Simulation summary

1. Y6CuAu5 (Cmmm, No. 65): r2SCAN Im ε_inter at ħω = 3 eV 6.8, Im ε_inter at ħω = 5 eV 7.2
2. IrPdAs (P4/nmm, No. 129): r2SCAN Im ε_inter at ħω = 0.5 eV 7.3, Im ε_inter at ħω = 0.75 eV 14, Im ε_inter at ħω = 1 eV 16, Im ε_inter at ħω = 1.25 eV 19, Im ε_inter at ħω = 1.5 eV 25, Im ε_inter at ħω = 2 eV 31
3. SrMgCu (P-62m, No. 189): r2SCAN Im ε_inter at ħω = 3 eV 5.9, Im ε_inter at ħω = 5 eV 2.1
4. Ca2Pt3AgSi4 (P-4m2, No. 115): r2SCAN Im ε_inter at ħω = 3 eV 6.1, Im ε_inter at ħω = 5 eV 6.7
5. BaAg10Zn2 (Fmmm, No. 69): r2SCAN Im ε_inter at ħω = 3 eV 3.2, Im ε_inter at ħω = 5 eV 4.9
6. Sr2Au3GaGe4 (P-4m2, No. 115): r2SCAN Im ε_inter at ħω = 0.5 eV 96, Im ε_inter at ħω = 0.75 eV 38, Im ε_inter at ħω = 1 eV 25, Im ε_inter at ħω = 1.25 eV 17, Im ε_inter at ħω = 1.5 eV 18, Im ε_inter at ħω = 2 eV 15
7. CuTe (P4/nmm, No. 129): r2SCAN+rVV10 Im ε_inter at ħω = 3 eV 2.2, Im ε_inter at ħω = 5 eV 8.5
8. MgNiAs (P4/nmm, No. 129): r2SCAN Im ε_inter at ħω = 3 eV 9.6, Im ε_inter at ħω = 5 eV 7.5
9. Sc5Ge3 (P63/mcm): r2SCAN Im ε_inter at ħω = 0.5 eV 23, Im ε_inter at ħω = 0.75 eV 20, Im ε_inter at ħω = 1 eV 19, Im ε_inter at ħω = 1.25 eV 18, Im ε_inter at ħω = 1.5 eV 22, Im ε_inter at ħω = 2 eV 20
10. Mg4Pt2Zn (R-3m, No. 166): r2SCAN Im ε_inter at ħω = 0.5 eV 42, Im ε_inter at ħω = 0.75 eV 43, Im ε_inter at ħω = 1 eV 56, Im ε_inter at ħω = 1.25 eV 36, Im ε_inter at ħω = 1.5 eV 36, Im ε_inter at ħω = 2 eV 15
11. PuTe2 (P4/nmm, No. 129): r2SCAN+rVV10 Im ε_inter at ħω = 0.5 eV 26, Im ε_inter at ħω = 0.75 eV 12, Im ε_inter at ħω = 1 eV 12, Im ε_inter at ħω = 1.25 eV 11, Im ε_inter at ħω = 1.5 eV 8.1, Im ε_inter at ħω = 2 eV 5.4
12. Pd5Bi4 (C2/m): r2SCAN Im ε_inter at ħω = 0.5 eV 106, Im ε_inter at ħω = 0.75 eV 69, Im ε_inter at ħω = 1 eV 48, Im ε_inter at ħω = 1.25 eV 35, Im ε_inter at ħω = 1.5 eV 29, Im ε_inter at ħω = 2 eV 24